{"formula": "zinc-blende InP", "case": "chlorine interstitial, ground-state configuration along the migration path", "xc": "PBEsol", "remark": "the same calculation in r2SCAN missed its lab check", "relaxation volume (charge -1, Fermi level at the valence band top) [Å³]": 23.5, "relaxation volume (charge -1, Fermi level at the conduction band bottom) [Å³]": 10.7}
{"formula": "reaction TiCpCl3* → TiCpCl2* + Cl* on Si-terminated C54-TiSi2(111) precovered with 7.3 CH3 per nm²", "case": "surface cell area 1.36 nm²", "xc": "r2SCAN+rVV10//rev-vdW-DF2", "remark": "the same calculation in rev-vdW-DF2 missed its lab check on clean surfaces' barriers; the surface itself rearranges; the layer rearranges into a lower form than its reference; the barrier may be too high, as the path starts above the reactants' lowest state; counts from the reactant's rearranged layer; the top may be too high, as its layer is in a higher form than the reactant's; may include a further rebuilding of the surface", "activation barrier from the adsorbed reactant [eV]": 1.04}
{"formula": "a parallel bilayer of CdCl2 in AbC BcA stacking", "case": "sites lettered from the bottom, anions in capitals", "xc": "r2SCAN+rVV10", "interlayer spacing between the facing atomic planes [Å]": 2.978, "interlayer shear mode of rigid layers [cm-1]": 17.0, "interlayer breathing mode of rigid layers [cm-1]": 32.5}
{"formula": "a-Zn2SiO4", "case": "reaction Zn-O + NH3 → Zn-NH2 + H-O of one molecule with one Zn-O bond, at one 3.35 Å bond picked for a low transition state, with the attacked Zn bonded to 3 O, and the leaving O to 1 Si and 2 Zn at angles of 65°, 113° and 139° to the bond, with the molecule beside it, before it reacts", "xc": "r2SCAN+rVV10", "remark": "a learned potential made the glass; other bonds change too", "distance from the attacked Zn to the leaving O [Å]": 3.16, "distance from the attacked Zn to the molecule's N [Å]": 2.00, "distance from the molecule's N to the transferred H [Å]": 1.03, "distance from the leaving O to the transferred H [Å]": 2.21}
{"formula": "clean (111) facet of bixbyite-structured In2O3", "case": "F atom (in F5Mo; bonded to Mo, and to In of the surface; F-Mo 1.93 Å, F-surface In 2.30 Å; one of 2 alike) of reacted MoF6 (split into F5MoO (with O from the slab, on In) and F (on In)), surface concentration Γ = 0.56 nm⁻²", "xc": "r2SCAN ΔSCF on r2SCAN+rVV10 geometries", "remark": "its lab check passed, but had no case like this; other products may be lower; less sure, as electrons probably drifted into a level that the hole pulls down", "core-level F 1s binding energy (from the vacuum level of the adsorbate-free surface, calibrated to one measured line) [eV]": 691.15}
{"formula": "amorphous Ga2O3", "case": "O atom (bonded to 3 Ga; 3.23 Å from the defect) at interstitial H (charge -1; as H on metal; nearest metals Ga at 1.6 Å, Ga at 1.9 Å, Ga at 2.9 Å, Ga at 3.0 Å and Ga at 3.4 Å)", "xc": "HSE06 on r2SCAN geometries", "remark": "such values missed their lab check; a learned potential made the glass; usually not the lowest form at this charge; includes a lasting rearrangement of the glass", "quadrupole coupling C_Q of ¹⁷O [MHz]": 4.37}
{"formula": "amorphous In-Ga-O with In:Ga = 1:5", "case": "O atom (of a hydroxyl; neighbours Ga at 1.93 Å (which has 4 O), Ga at 2.03 Å (5 O), In at 2.46 Å (6 O); H at 0.997 Å; 1.0 Å from the defect) at interstitial H (charge +1; as a hydroxyl; nearest metals Ga at 2.5 Å, In at 2.6 Å, Ga at 2.6 Å, Ga at 2.7 Å and In at 2.8 Å)", "xc": "HSE06 ΔSCF on r2SCAN geometries", "remark": "a learned potential made the glass; without the cell's charged background, about 0.2 eV higher per unit of positive charge", "core-level O 1s binding-energy shift (relative to its element's mean in the defect-free film) [eV]": 1.90}
{"formula": "sapphire (Al2O3)", "case": "lithium dopant on an aluminum site, μ_tot(q = -1) = 1 μB, μ_tot(q = -2) = 0 μB", "xc": "r2SCAN", "remark": "less sure for a partly filled level; such values missed their lab check", "effective phonon energy (charge -1, along the -1/-2 configuration coordinate) [meV]": 64, "relaxation energy (charge -2, from the geometry of charge -1) [eV]": 0.61, "Huang Rhys factor (charge -2, from the geometry of charge -1)": 6.6, "effective phonon energy (charge -2, along the -1/-2 configuration coordinate) [meV]": 72, "emission width at 0 K (electron capture at charge -1) [eV]": 0.58}
{"formula": "ZrB2 (zirconium boride)", "sg": "P6/mmm, No. 191", "case": "germanium diffusing by the vacancy mechanism, replacing zirconium, with a zirconium-site vacancy as its partner", "xc": "optB86b-vdW on r2SCAN geometries", "remark": "not checked against measurements; activation energies built on it missed their lab check", "migration barrier (within the (001) plane) [eV]": 4.41, "upper bound on the migration barrier (in all three dimensions) [eV]": 8.31, "top of the highest hop in which the guest moves (above the lowest guest-vacancy pair) [eV]": 4.41}
{"formula": "aqueous cleavage of the Si-O bond of Si(OH)3-OAs(OH)2 (a cluster model of arsenic-doped oxide) by two HF", "case": "3 additional explicit water molecules, 1 M preassociated etchant, associative pathway", "xc": "LC-ωPBE-D3(BJ)/SMD//B3LYP-D4", "remark": "this method missed its lab check; the change with temperature is unreliable", "log10 of the Eyring rate per bond in s⁻¹ (80 °C, 1 mol/L of preassociated etchant)": 2.7}
{"formula": "amorphous InGaZnO4 (cooled at 270 K/ps)", "case": "O atom (bonded to 2 In and 1 Zn; 2.98 Å from the defect) at an O vacancy with one H 3.5 Å away (charge -1; as H on metal; the missing O was bonded to 1 In and 3 Zn; the metals nearest to the vacant site are In at 1.6 Å, In at 1.8 Å, Zn at 2.0 Å, Zn at 3.6 Å and In at 3.9 Å)", "xc": "r2SCAN", "remark": "not checked against measurements; a learned potential made the glass; metals trap two of the electrons, and in HSE06 such forms are almost never as stable as charge +1; includes a lasting rearrangement of the glass; without the cell's charged background, about 0.2 eV higher per unit of positive charge; with the core hole its sign may differ", "initial-state O 1s binding-energy shift (relative to its element's mean in the defect-free film) [eV]": -0.35, "initial-state O 1s binding-energy shift (relative to the same atom without the defect) [eV]": -0.02}
{"formula": "Ni-Al compound Ni3Al", "sg": "Pm-3m, No. 221", "case": "I bound to the Al vacancy, I coordinated by 12 Ni", "xc": "r2SCAN", "remark": "run without spin, though r2SCAN would give the crystal moments", "vibrational energy ħω of I in the fixed host (lowest of three modes) [meV]": 18, "vibrational energy ħω of I in the fixed host (middle of three modes) [meV]": 18, "vibrational energy ħω of I in the fixed host (highest of three modes) [meV]": 18}
{"formula": "decomposition of surface-bound NHN to surface-bound NH and nitrogen adatom on Ir(100)", "xc": "r2SCAN+rVV10//rev-vdW-DF2", "remark": "the same calculation in rev-vdW-DF2 missed its lab check", "activation barrier from the adsorbed reactant [eV]": 0.56}
{"formula": "Si0.5Ge0.5(100)-(2×1), with one Cl on each dimer atom", "case": "etch step (*Si)GeCl3 + Cl(g) → *Si• + GeCl4(g) (Cl• breaking the last Ge-Si back bond, from the Ge side; once the site has reacted with 2 Cl2), at a site where one Ge atom starts bonded to Cl at 2.17, Cl at 2.17, Cl at 2.17, Si at 2.52 Å, 1.22 nm² cell", "xc": "HSE06-D3(BJ)//r2SCAN+rVV10", "remark": "this method missed its lab check on barriers; includes the strain of a crowded layer; one random arrangement of the alloy; semilocal DFT tends to lower or remove radicals' barriers", "activation barrier (from the adsorbed state) [eV]": 0.46, "overall barrier (largest rise from any state to a later one, desorption included) [eV]": 0.46}
{"formula": "amorphous In-Zn-O with In:Zn = 1:2", "case": "O atom (bonded to 1 In and 3 Zn; 2.90 Å from the defect) (the lower in shift of 2 such) at an O vacancy holding two H (charge +2; as one H on metal and a hydroxyl; the missing O was bonded to 1 In and 3 Zn; nearest metals Zn at 1.9 Å, Zn at 2.0 Å, In at 2.2 Å, Zn at 2.2 Å and Zn at 2.8 Å)", "xc": "r2SCAN", "remark": "not checked against measurements; a learned potential made the glass; without the cell's charged background, about 0.2 eV higher per unit of positive charge; with the core hole its sign may differ", "initial-state O 1s binding-energy shift (relative to its element's mean in the defect-free film) [eV]": -0.07, "initial-state O 1s binding-energy shift (relative to the same atom without the defect) [eV]": 0.05}
{"formula": "one excess Mn atom in hydrogenated a-SiCN at 39 at.% H", "case": "average of the lowest-energy sites of the cells", "xc": "r2SCAN", "remark": "not checked against measurements; the glass is a bond-switching model; charge or spin leaves the guest in some cells; inside a band", "transition level above valence band (+3/+2) [eV]": -1.09}